Formula	Symmetry	Functional	Remark	Calculated logarithmic volume derivative of the minimum direct bandgap [eV]	Fractional change in magnetic moment per fractional change in volume	Bulk modulus −V(∂P/∂V) [GPa]
Sm8CoGa3	P63mc	DFT-r2SCAN	4f levels left out; 4f moments left out	0.62	4.82	49.4